Relaxed structures from a DFT study of atomic Al adsorbed on Al-terminated RuAl(100) precovered with 14.9 Al per nm²

They can include metastable forms and reference structures, such as a clean host or a free molecule. Learned potentials proposed many of the starting structures, and made any amorphous part.

A slab (Al65Ru36), relaxed in rev-vdW-DF2 with the first 48 atoms held:
101
Lattice="10.7907 0 0 -4.1503 9.9606 0 0 0 25" pbc="T T F"
Al 0 0 6
Al 4.15 0.83 6
Al 8.3 1.66 6
Al 1.66 2.49 6
Al 5.81 3.32 6
Al -0.83 4.15 6
Al 3.32 4.98 6
Al 7.471 5.81 6
Al 0.83 6.64 6
Al 4.98 7.471 6
Al -1.66 8.3 6
Al 2.49 9.131 6
Ru 2.075 0.415 7.496
Ru 6.225 1.245 7.496
Ru -0.415 2.075 7.496
Ru 3.735 2.905 7.496
Ru 7.886 3.735 7.496
Ru 1.245 4.565 7.496
Ru 5.395 5.395 7.496
Ru -1.245 6.225 7.496
Ru 2.905 7.056 7.496
Ru 7.055 7.886 7.496
Ru 0.415 8.716 7.496
Ru 4.565 9.546 7.496
Al 0 0 8.993
Al 4.15 0.83 8.993
Al 8.3 1.66 8.993
Al 1.66 2.49 8.993
Al 5.81 3.32 8.993
Al -0.83 4.15 8.993
Al 3.32 4.98 8.993
Al 7.471 5.81 8.993
Al 0.83 6.64 8.993
Al 4.98 7.471 8.993
Al -1.66 8.3 8.993
Al 2.49 9.131 8.993
Ru 2.075 0.415 10.489
Ru 6.225 1.245 10.489
Ru -0.415 2.075 10.489
Ru 3.735 2.905 10.489
Ru 7.886 3.735 10.489
Ru 1.245 4.565 10.489
Ru 5.395 5.395 10.489
Ru -1.245 6.225 10.489
Ru 2.905 7.056 10.489
Ru 7.055 7.886 10.489
Ru 0.415 8.716 10.489
Ru 4.565 9.546 10.489
Al 8.324 1.646 11.949
Al -0.808 4.135 11.946
Al 0.853 6.624 11.949
Al 2.514 9.114 11.947
Al 4.111 0.856 11.966
Al 1.676 2.479 11.994
Al 5.783 3.342 11.959
Al 3.328 4.979 11.992
Al 7.447 5.826 11.955
Al 4.982 7.47 11.991
Al -1.691 8.317 11.959
Al -4.146 9.954 11.992
Ru 6.221 1.244 13.417
Ru 7.902 3.732 13.446
Ru -1.236 6.211 13.446
Ru 0.415 8.72 13.417
Ru -0.403 2.071 13.527
Ru 1.253 4.556 13.527
Ru 2.069 0.415 13.62
Ru 3.733 2.911 13.62
Ru 5.392 5.401 13.563
Ru 2.897 7.069 13.564
Ru 7.049 7.887 13.564
Ru 4.55 9.547 13.564
Al 4.225 0.78 14.809
Al 8.266 1.698 14.764
Al 5.895 3.281 14.759
Al -0.846 4.161 14.787
Al 7.527 5.772 14.767
Al 0.781 6.657 14.764
Al -1.591 8.238 14.759
Al 2.414 9.181 14.787
Al 10.739 0.007 14.886
Al 1.631 2.51 14.91
Al 3.294 5.025 14.886
Al 4.978 7.472 14.9
Al 2.133 0.234 16.533
Al 3.925 2.921 16.532
Al 5.588 5.249 16.607
Al 2.714 7.2 16.631
Al 7.265 7.764 16.607
Al 4.358 9.666 16.631
Al 6.279 1.312 16.762
Al -0.571 2.209 16.768
Al 7.89 3.729 16.753
Al 1.061 4.659 16.767
Al -1.238 6.224 16.753
Al 0.374 8.64 16.762
Al 5.009 7.452 18.074
Al 1.812 2.39 18.241
Al 3.362 5.055 18.196
Al 6.587 9.893 18.197
Al 4.12 0.85 18.34

A slab (Al65Ru36), relaxed in rev-vdW-DF2 with the first 48 atoms held:
101
Lattice="10.7907 0 0 -4.1503 9.9606 0 0 0 25" pbc="T T F"
Al 0 0 6
Al 4.15 0.83 6
Al 8.3 1.66 6
Al 1.66 2.49 6
Al 5.81 3.32 6
Al -0.83 4.15 6
Al 3.32 4.98 6
Al 7.471 5.81 6
Al 0.83 6.64 6
Al 4.98 7.471 6
Al -1.66 8.3 6
Al 2.49 9.131 6
Ru 2.075 0.415 7.496
Ru 6.225 1.245 7.496
Ru -0.415 2.075 7.496
Ru 3.735 2.905 7.496
Ru 7.886 3.735 7.496
Ru 1.245 4.565 7.496
Ru 5.395 5.395 7.496
Ru -1.245 6.225 7.496
Ru 2.905 7.056 7.496
Ru 7.055 7.886 7.496
Ru 0.415 8.716 7.496
Ru 4.565 9.546 7.496
Al 0 0 8.993
Al 4.15 0.83 8.993
Al 8.3 1.66 8.993
Al 1.66 2.49 8.993
Al 5.81 3.32 8.993
Al -0.83 4.15 8.993
Al 3.32 4.98 8.993
Al 7.471 5.81 8.993
Al 0.83 6.64 8.993
Al 4.98 7.471 8.993
Al -1.66 8.3 8.993
Al 2.49 9.131 8.993
Ru 2.075 0.415 10.489
Ru 6.225 1.245 10.489
Ru -0.415 2.075 10.489
Ru 3.735 2.905 10.489
Ru 7.886 3.735 10.489
Ru 1.245 4.565 10.489
Ru 5.395 5.395 10.489
Ru -1.245 6.225 10.489
Ru 2.905 7.056 10.489
Ru 7.055 7.886 10.489
Ru 0.415 8.716 10.489
Ru 4.565 9.546 10.489
Al 7.435 5.813 11.937
Al -1.676 8.332 11.937
Al -0.006 0.015 11.995
Al 4.12 0.842 11.951
Al 8.332 1.646 11.963
Al 1.641 2.49 12.003
Al 5.788 3.344 11.951
Al -0.787 4.106 11.97
Al 3.313 4.998 12.003
Al 0.887 6.618 11.97
Al 4.964 7.47 11.995
Al 2.515 9.107 11.963
Ru 6.203 1.26 13.427
Ru 7.879 3.747 13.445
Ru -1.238 6.221 13.356
Ru 0.402 8.717 13.445
Ru 3.723 2.913 13.515
Ru 7.074 7.873 13.502
Ru 2.075 0.402 13.557
Ru -0.422 2.07 13.624
Ru 5.408 5.401 13.557
Ru 2.907 7.064 13.624
Ru 4.573 9.541 13.567
Ru 1.267 4.551 13.666
Al 4.188 0.831 14.794
Al 8.202 1.701 14.759
Al 5.824 3.285 14.793
Al -0.913 4.243 14.796
Al 7.557 5.803 14.771
Al 0.713 6.681 14.796
Al -1.62 8.224 14.771
Al 2.414 9.206 14.759
Al 1.7 2.412 14.912
Al 3.407 4.974 14.912
Al 5.053 7.473 14.91
Al 6.666 9.893 14.91
Al -0.631 2.145 16.523
Al 1.259 4.556 16.47
Al 2.758 7.227 16.523
Al 4.371 9.675 16.544
Al 2.289 0.233 16.686
Al 7.91 3.744 16.733
Al 5.645 5.268 16.686
Al 0.416 8.69 16.732
Al 6.196 1.265 16.843
Al 7.441 7.629 16.798
Al 3.857 2.824 16.902
Al -0.975 6.045 17.198
Al 5.014 7.535 18.024
Al 6.594 9.905 18.023
Al 1.432 2.338 18.253
Al 3.373 5.25 18.254
Al 0.808 4.857 19.072
